DFT results

Q: What does DFT (r2SCAN) give for C6Cs2FeN6Na (space group P21/c, monoclinic)?
A: The effective density of states in the valence band at room temperature is 7.1e+20 cm^-3, the splitting between the top valence band and the next same-spin band is 0.00 eV and the ΔE to VB top of opposite spin is 0.60 eV.

Q: What does r2SCAN+rVV10 give for SSb2Te3Y6 (space group C2/m, monoclinic)?
A: The ⟨q_Bader⟩(Y) is 1.67 e, the ⟨q_Bader⟩(Sb) is -1.87 e, the ⟨q_Bader⟩(Te) is -1.47 e and the ⟨q_Bader⟩(S) is -1.88 e.

Q: What does r2SCAN+rVV10 give for K2NpPa2Se6 (space group C2/m, monoclinic)?
A: The m*_DOS (electrons) is 1.7 m_0, the conduction-band effective DOS at room temperature is 5.5e+19 cm^-3, the energy of the next same-spin conduction band above the lowest conduction band is 0.11 eV, the effective mass (holes) is 13 m_0, the valence band DOS mass is 12 m_0 and the effective density of states in the valence band at room temperature is 1e+21 cm^-3.

Task: estimate the DFT (r2SCAN) result for Ag5CuLa6 (space group Cmmm, orthorhombic).
Answer: 5d orbital population per La atom (occupied states) 2.3, centroid of the occupied La 5d PDOS (EF = 0) -1.73 eV, 4f orbital population per La atom (occupied states) 0.2, centroid of the occupied La 4f PDOS (EF = 0) -1.45 eV, 3d orbital population per Cu atom (occupied states) 9.7 and centroid of the occupied Cu 3d PDOS (EF = 0) -2.95 eV

Task: estimate the DFT (r2SCAN) result for Ba3Ge4Si2 (space group C2/m, monoclinic).
Answer: bare plasma frequency ωpl 2.53 eV, root mean square (RMS) electron velocity on the Fermi surface 4.30 ×10⁵ m/s, ρλ 34.8 ×10⁻¹⁶ Ω m², plasma frequency along the direction where it is lowest 1.92 eV, maximum plasma energy ħω_p 3.40 eV and ρ0λ along the best axis 20.6 ×10⁻¹⁶ Ω m²

Q: What does DFT (r2SCAN) give for Ni2Rh2Zn3 (space group C2/m, monoclinic) (remark: metallic, and in good metals electrons carry most of the heat)?
A: The bulk-to-shear modulus ratio is 3.35, the longitudinal sound velocity is 5.13 km s⁻¹, the speed of sound (transverse waves) is 2.37 km s⁻¹, the average elastic wave velocity vm is 2.67 km s⁻¹, the TD is 342 K and the minimal lattice thermal conductivity (k_min) is 1.0 W/mK.

Q: What does DFT (r2SCAN) give for Ge3RhSr3 (space group Cmcm, orthorhombic)?
A: The bare plasma frequency ωpl is 2.41 eV, the root mean square (RMS) electron velocity on the Fermi surface is 3.23 ×10⁵ m/s, the ρλ is 28.4 ×10⁻¹⁶ Ω m², the plasma frequency along the direction where it is lowest is 1.03 eV, the maximum plasma energy ħω_p is 3.42 eV and the ρ0λ along the best axis is 14.1 ×10⁻¹⁶ Ω m².

Q: What does DFT (r2SCAN) give for Cl6Na2Pt (space group P21/c, monoclinic)?
A: The calculated minimum vertical band gap in the presence of SOC is 2.24 eV.

Task: estimate the DFT (r2SCAN) result for O7OsY3 (space group C2221, orthorhombic).
Answer: conduction-band effective mass along c 0.70 m_0, b-axis electron effective mass 5.4 m_0 and effective electron mass in the a direction 15 m_0

Q: What does DFT (r2SCAN) give for CuRh6Zn5 (space group Immm, orthorhombic)?
A: The reflectance trough wavelength is 600 nm and the R_min at the reflectivity dip is 47 %.

Q: What does r2SCAN+rVV10 give for Cs2USe2Br2 (space group I4/mmm)?
A: The cell volume per atom is 39.4 A^3/atom.

Q: What does hybrid DFT (HSE06) give for F9Hg2LiRb3 (space group P-3m1, trigonal)?
A: The calculated band gap is 0.00 eV.

Q: What does r2SCAN+rVV10 give for LaRb2Te4U (space group P2/m, monoclinic)?
A: The net magnetization is 0.38 μ_B/atom.

Task: estimate the DFT (r2SCAN) result for P2Se3SiY6 (space group C2/m, monoclinic).
Answer: 4d orbital population per Y atom (occupied states) 2.0, 3p orbital population per Si atom (occupied states) 3.3, centroid of the occupied Si 3p PDOS (EF = 0) -1.88 eV, 3p orbital population per P atom (occupied states) 4.0, centroid of the occupied P 3p PDOS (EF = 0) -3.30 eV and 4p orbital population per Se atom (occupied states) 4.7

Q: What does DFT (r2SCAN) give for AgInSn (space group Ima2)?
A: The N(EF) with SOC is 0.40 per eV per atom.

Task: estimate the DFT (r2SCAN) result for Al5MnPt6 (space group C2/m, monoclinic).
Answer: EFG Vzz (Mn) -1.70 ×10²¹ V/m², η of the EFG at Mn 0.22, unsigned quadrupole coupling constant (QCC) of Mn 13.6 MHz and highest nuclear quadrupole resonance frequency of manganese 4.03 MHz

Q: What does DFT (r2SCAN) give for Ba4Cu2O7 (space group P21/c, monoclinic)?
A: The energy separation between the two highest valence bands is 0.00 eV.

Task: estimate the r2SCAN+rVV10 shifted to the HSE06 gap result for CsTaS3 (space group P63mc).
Answer: long-wavelength refractive index 2.53, ε∞ 6.42, optical constant n at 589 nm 2.73, optical anisotropy Δn in the long-wavelength limit 0.215, birefringence at 589 nm 0.769 and E_onset (direct absorption, α = 1/μm) 1.66 eV

Task: estimate the DFT (r2SCAN) result for Cs3Np2O9Tl (space group P-3m1, trigonal).
Answer: ΔHf -2.32 eV per atom

Q: What does DFT (r2SCAN) give for B2Rh5SbSc2 (space group P4/mbm, tetragonal)?
A: The N(EF) with SOC is 0.28 per eV per atom.

Q: What does DFT (r2SCAN) give for Mo6Fe3PtN2 (space group P21)?
A: The PDOS(EF) of molybdenum 4d orbitals per eV per atom of Mo is 0.56, the PDOS(EF) of iron 3d orbitals per eV per atom of Fe is 0.78, the PDOS(EF) of platinum 5d orbitals per eV per atom of Pt is 0.26 and the PDOS(EF) of nitrogen 2p orbitals per eV per atom of N is 0.069.

Task: estimate the DFT (r2SCAN) result for Ge2Pd2Sr (space group I4/mmm, tetragonal).
Answer: imaginary part of the interband dielectric function at 3 eV 9.8 and imaginary part of the interband dielectric function at 5 eV 5.6

Task: estimate the DFT (r2SCAN) result for Ca2MgN4Np (space group I4/mmm, tetragonal).
Answer: cell volume per atom 13.8 A^3/atom

Task: estimate the DFT (r2SCAN) result for Ga2Pd3Y (space group P63/mmc, hexagonal).
Answer: cell volume per atom 17.1 A^3/atom